HSE06 ΔSCF on r2SCAN+rVV10 geometries run on α-quartz SiO2(0001) with 9.7 geminal silanols per nm², C atom (in C12H33HfN4; bonded to 2 H, N and C; C-N 1.48 Å, C-C 1.51 Å) of reacted Hf(NEtMe)4 (turned into C12H33HfN4 (with H from the slab, on O)), coverage 0.70 per nm² (remark: not checked against measurements; other products may be lower) finished: E_B(C 1s) − E_B(C 1s of C bonded to 2 H, N and C in gas-phase Hf(NEtMe)4) = 0.74 eV
r2SCAN ΔSCF on r2SCAN+rVV10 geometries run on amorphous HfO2 with 6.7 OH groups/nm², C atom (bonded to H, C and N; one of 2 alike) of intact adsorbed 1,3-dimethylimidazol-2-ylidene, adsorbate coverage of 0.84 per nm² (remark: not checked against measurements; one small patch, and a learned potential made the glass) finished: core-level C 1s binding-energy shift (relative to C bonded to H, C and N in gaseous IMe) = -0.14 eV, initial-state part of the C 1s shift (relative to C bonded to H, C and N in gaseous IMe) = 0.86 eV, final-state (screening) part of the C 1s shift (relative to C bonded to H, C and N in gaseous IMe) = -1.00 eV